First-principles data

compound  space group  case  functional  remark  formation enthalpy [eV]  expt.
face-centered cubic Pt  -  neutral vacancy, 27-atom supercell, referenced to the pure elements  DFT-PBEsol  -  0.83  Pt (fcc, Fm-3m): vacancy formation energy = 1.49 eV (monovacancy, from mono- and divacancy analysis of self-diffusion)
ordered Mg0.75Zn0.25SiN2  P1  neutral missing N atom (site 2 of 8), 32-atom supercell, referenced to the pure elements  MACE-MPA-0+D3(BJ) (machine-learned potential)  -  4.71  -
CdZn5S3Te3  P3m1  neutral missing Te atom (next to 4 Zn), 36-atom supercell, referenced to the pure elements  DFT (LDA)  doubtful  2.78  -
In6N5P  P3m1  neutral missing N atom (site 4 of 5), 36-atom supercell, referenced to the pure elements  DFT-r2SCAN  -  1.93  -